Relaxed structures from a DFT study of the reaction Ir(hfac)(CO)2* + O* → Ir(CF3C(O)CC(CF3)O)(CO)2* + OH* on Ir(211) precovered with 5.5 O per nm²

They can include metastable forms and reference structures, such as a clean host or a free molecule. Learned potentials proposed many of the starting structures, and made any amorphous part.

A slab (Ir120O10), relaxed in rev-vdW-DF2 with the first 60 atoms held:
130
Lattice="13.643 0 0 -2.7286 13.3674 0 0 0 27.5" pbc="T T F"
Ir 6.822 0 6
Ir -0.273 1.337 6
Ir 6.276 2.674 6
Ir -0.819 4.01 6
Ir 5.73 5.347 6
Ir -1.364 6.684 6
Ir 5.184 8.02 6
Ir -1.91 9.357 6
Ir 4.639 10.694 6
Ir -2.456 12.031 6
Ir 2.183 0.446 6.788
Ir 8.732 1.782 6.788
Ir 1.637 3.119 6.788
Ir 8.186 4.456 6.788
Ir 1.091 5.792 6.788
Ir 7.64 7.129 6.788
Ir 0.546 8.466 6.788
Ir 7.094 9.803 6.788
Ir 0 11.139 6.788
Ir 6.549 12.476 6.788
Ir 11.187 0.891 7.575
Ir 4.093 2.228 7.575
Ir 10.642 3.565 7.575
Ir 3.547 4.901 7.575
Ir 10.096 6.238 7.575
Ir 3.002 7.575 7.575
Ir 9.55 8.912 7.575
Ir 2.456 10.248 7.575
Ir 9.004 11.585 7.575
Ir 1.91 12.922 7.575
Ir 0 0 8.363
Ir 6.549 1.337 8.363
Ir -0.546 2.674 8.363
Ir 6.003 4.01 8.363
Ir -1.091 5.347 8.363
Ir 5.457 6.684 8.363
Ir -1.637 8.02 8.363
Ir 4.912 9.357 8.363
Ir -2.183 10.694 8.363
Ir 4.366 12.031 8.363
Ir 9.004 0.446 9.151
Ir 1.91 1.782 9.151
Ir 8.459 3.119 9.151
Ir 1.364 4.456 9.151
Ir 7.913 5.792 9.151
Ir 0.819 7.129 9.151
Ir 7.367 8.466 9.151
Ir 0.273 9.803 9.151
Ir 6.822 11.139 9.151
Ir -0.273 12.476 9.151
Ir 4.366 0.891 9.938
Ir 10.914 2.228 9.938
Ir 3.82 3.565 9.938
Ir 10.369 4.901 9.938
Ir 3.274 6.238 9.938
Ir 9.823 7.575 9.938
Ir 2.729 8.912 9.938
Ir 9.277 10.248 9.938
Ir 2.183 11.585 9.938
Ir 8.732 12.922 9.938
Ir 6.795 0.011 10.727
Ir 13.341 1.333 10.709
Ir 6.247 2.663 10.727
Ir 12.803 4.007 10.708
Ir 5.711 5.347 10.705
Ir 12.245 6.679 10.707
Ir 5.162 8.014 10.719
Ir 11.701 9.354 10.707
Ir 4.62 10.682 10.714
Ir 11.157 12.023 10.71
Ir 8.73 1.785 11.431
Ir 2.141 0.427 11.473
Ir 1.6 3.103 11.492
Ir 8.162 4.44 11.473
Ir 1.048 5.795 11.491
Ir 7.62 7.123 11.457
Ir 0.505 8.469 11.474
Ir 7.085 9.803 11.455
Ir -0.037 11.134 11.512
Ir 6.51 12.479 11.483
Ir 11.17 0.885 12.296
Ir 4.104 2.204 12.279
Ir 10.626 3.569 12.296
Ir 3.563 4.903 12.25
Ir 10.096 6.238 12.295
Ir 3.008 7.592 12.269
Ir 9.544 8.915 12.298
Ir 2.456 10.262 12.266
Ir 9.006 11.577 12.298
Ir 1.921 12.908 12.274
Ir 13.601 0.001 13.072
Ir 13.081 2.669 13.087
Ir 5.994 4.046 13.124
Ir 12.547 5.353 13.09
Ir 11.971 8.005 13.073
Ir 4.917 9.341 13.142
Ir -2.168 10.695 13.114
Ir 4.362 11.995 13.104
Ir 6.507 1.338 13.205
Ir 5.474 6.69 13.156
Ir 8.984 0.421 13.806
Ir 1.873 1.794 13.833
Ir 8.428 3.134 13.805
Ir 1.355 4.458 13.782
Ir 7.9 5.785 13.765
Ir 0.811 7.117 13.837
Ir 7.334 8.462 13.764
Ir 6.808 11.139 13.767
Ir 0.209 9.828 13.87
Ir -0.328 12.425 13.864
Ir 3.751 3.595 14.505
Ir 3.237 6.187 14.503
Ir 4.284 0.971 14.599
Ir 2.759 8.827 14.582
Ir 10.989 2.246 14.663
Ir 10.369 4.874 14.66
Ir 9.794 7.586 14.657
Ir 9.261 10.229 14.656
Ir 2.256 11.586 14.692
Ir 8.724 12.946 14.662
O 7.684 1.562 14.899
O 2.35 0.47 15.321
O 0.736 8.52 15.312
O 2.368 13.131 15.844
O 2.985 10.238 15.861
O 11.475 0.946 16.015
O 10.913 3.628 16.022
O 10.374 6.295 15.968
O 9.754 8.952 16.02
O 9.284 11.644 15.971
